r²SCAN+rVV10//rev-vdW-DF2 run on surface-bound CH3CH2C on aluminum-terminated Al3Ta(110) (remark: the same calculation in rev-vdW-DF2 missed its lab check) finished: formation energy (against CH4(g) and H2(g)) = 2.96 eV